Computed values

We ran scalar-relativistic r2SCAN on a pair of neutral Sr and Ir atoms in vacuum (lowest electronic state found) and found that its energy of the next electron configuration found above the lowest (0.35 Å apart) is 0.17 eV, its energy of the next electron configuration found above the lowest (0.4 Å apart) is 0.95 eV, its energy of the next electron configuration found above the lowest (0.45 Å apart) is 0.59 eV, its energy of the next electron configuration found above the lowest (0.5 Å apart) is 0.26 eV, its energy of the next electron configuration found above the lowest (0.6 Å apart) is 0.60 eV and its energy of the next electron configuration found above the lowest (0.7 Å apart) is 0.85 eV.
We ran ωB97M-V//ωB97X-D3(BJ) on the gas-phase ion-pair formation e⁻ + GeCl3(StBu) → GeCl3⁻ + StBu⁺ (rearranged) + e⁻ (remark: not checked against measurements) and found that its thermochemical threshold energy at 0 K is 5.51 eV.
When the gas-phase electron-impact dissociative ionization CHFI2 + e⁻ → H⁺ + CFI2 + 2e⁻ is calculated with ωB97M-V//ωB97X-D3(BJ), the thermochemical threshold energy at 0 K is 17.48 eV.
When the Mo(C2H4)(CO)2⁺ + CO + 2e⁻ channel in electron ionization of gas-phase Mo(C2H4)(CO)3 is calculated with B2GP-PLYP-D3(BJ)//ωB97X-D3(BJ) (remark: not checked against measurements; a ground state's spin is unsure), the thermochemical threshold energy at 0 K is 9.42 eV.
When layered hexagonal (held flat) AlN with Mg on 8.33% of the cation sites and Ti on 8.33% of the cation sites (clamped to the wurtzite phase's (0001) plane at 0% biaxial strain, one quasi-random Al40Mg4Ti4N48 cell) is calculated with r2SCAN+rVV10, the effective coordination number of N is 3.7 and the mean bond length of N is 1.849 Å.
We ran r2SCAN ΔSCF on a Ga atom (with a share of the trapped electrons; neighbours O at 1.89, 1.92 and 2.08 Å; nearest metal Ga at 2.54 Å; 1.28 Å from the defect) at an O vacancy holding one H (charge -1; as H on metal; the missing O was bonded to 3 Ga; nearest metals Ga at 1.3 Å, Ga at 1.6 Å, Ga at 2.6 Å, Ga at 3.5 Å and Ga at 3.5 Å) in non-crystalline Ga2O3 (remark: not checked against measurements; a learned potential made the glass; metals trap two of the electrons, and in HSE06 such forms are almost never as stable as charge +1; without the cell's charged background, about 0.2 eV higher per unit of positive charge) and found that its core-level Ga 2p binding-energy shift (relative to its element's mean in the defect-free film) is -0.40 eV.
When CN(ads) on RhAl(110), mixed Al–Rh termination (1.01 nm² cell) is calculated with rev-vdW-DF2 (remark: may be far too high, as forms that rebuild the surface were set aside), the work function (11.9 per nm²) is 8.29 eV, the mean Bader charge per adsorbate (11.9 per nm²) is -0.70 e, the work function (13.8 per nm²) is 8.82 eV and the mean Bader charge per adsorbate (13.8 per nm²) is -0.58 e.
When the reaction Si2H6(g) → SiH3* + SiH3* (dissociative adsorption; SiH3 goes to the In atom and SiH3 to the P atom) at two top atoms that surface each other across a trough (bare In and bare P) on clean InP(110) (1.47 nm² cell) is calculated with r2SCAN+rVV10 (remark: charges from the smooth valence density), the total Bader charge of the atoms that came from the gas (at the transition state) is 0.03 e and the total Bader charge of the atoms that came from the gas (with the products adsorbed) is 0.41 e.
We ran rev-vdW-DF2 on the band of the Si-Si stretch of SiH3 bonded to Si (mixed with the motion of the slab's own bonds; 2 modes per cell) at the reacting site after the step Si2H6(g) → SiH3* + SiH3* (at the two atoms of one dimer (bare Si and bare Si)) on otherwise H-covered Si0.5Ge0.5(001)-2×1 (2.5 nm² cell) (remark: the product may have lower forms) and found that its harmonic wavenumber (intensity-weighted mean) is 449 cm-1.
When isolated Cu atom on defective free-standing ML 1T-PtSe2 (one V_Se, upper Se sublayer) is calculated with r2SCAN+rVV10 (remark: this method missed its lab check; the highest hop lies on one face, not in the crossing), the energy relative to the free atom (at the transition state for passing through) is -2.07 eV, the energy relative to bulk Cu (at the transition state for passing through) is 2.07 eV and the energy relative to an adatom on the pristine sheet (at the transition state for passing through) is 0.05 eV.
We ran RPBE//rev-vdW-DF2 on SiCl3I adsorbate on Mo3Si(110), Si-terminated (remark: the same calculation in rev-vdW-DF2 missed its lab check; an adsorbed state has a lower form, perhaps behind a barrier) and found that its adsorption energy (negative if bound) is 0.25 eV and its formation energy (against HCl(g), SiH4(g), HI(g) and H2(g)) is -2.37 eV.
When the dehydrogenation of N2H4* to NH2NH* by adsorbed N,N'-dimethylacetamidinate to form the adsorbed amidine on Ru(10-11) (HMe-amd: N,N'-dimethylacetamidine, Me-amd: N,N'-dimethylacetamidinate) is calculated with harmonic transition-state theory on r2SCAN+rVV10//rev-vdW-DF2 (remark: the same calculation in rev-vdW-DF2 missed its lab check on barriers), the log10 of the forward rate constant in s⁻¹ (200 °C, per site at unit coverages) is 5.7, the log10 of the forward rate constant in s⁻¹ (300 °C, per site at unit coverages) is 6.9, the log10 of the forward rate constant in s⁻¹ (400 °C, per site at unit coverages) is 7.6 and the log10 of the backward rate constant in s⁻¹ (300 °C, per site at unit coverages) is 3.8.